Within DFT-r2SCAN, the quadruple Shockley SF, (4,4) in Zhdanov's notation, in the (0001) plane of SiC (silicon carbide) (P6$_{3}$mc, No. 186) (4H, Zhdanov sequence towards the Si face, periodic images of the fault 60 Å apart) (remark: not checked against measurements) is found to have a calculated band-gap shrinkage of 0.499 eV, a valence band maximum relative to that of the perfect crystal of 0.039 eV and a conduction band offset relative to the perfect crystal (positive upward) of -0.459 eV.
Within HSE06 on r2SCAN geometries, the intrinsic I$_{1}$ fault on the (0001) plane in CdS (cadmium sulfide) (P6$_{3}$mc, No. 186) (ε$_{∥}$ = +2% (biaxial, in-plane, tension positive), repeat distance 50 Å) (remark: not checked against measurements) is found to have a calculated band-gap shrinkage of 0.016 eV, a valence band maximum relative to that of the perfect crystal of 0.005 eV, a conduction band offset relative to the perfect crystal (positive upward) of -0.011 eV and a calculated band gap of the perfect crystal of 2.121 eV.
Within TASK on r2SCAN geometries, the I$_{2}$ stacking fault on (0001) in GaN (gallium nitride) (P6$_{3}$mc, No. 186) (3% out-of-plane tensile strain, with work against the resulting constant stress counted in the energy, periodic array with 48 Å spacing) (remark: not checked against measurements) is found to have a calculated band-gap shrinkage of 0.054 eV, a valence band maximum relative to that of the perfect crystal of 0.026 eV and a conduction band offset relative to the perfect crystal (positive upward) of -0.029 eV.
The (111) coherent twin boundary in BAs (boron arsenide) (F$\bar{4}$3m, No. 216) (rotational twin, 2% biaxial compressive strain in-plane, periodic images 36 Å apart) was studied in HSE06 on r2SCAN geometries (remark: not checked against measurements; a shift away from the gap comes only from the repetition), where its calculated band-gap shrinkage equals -0.044 eV, its valence band maximum relative to that of the perfect crystal equals 0.021 eV and its conduction band offset relative to the perfect crystal (positive upward) equals 0.064 eV.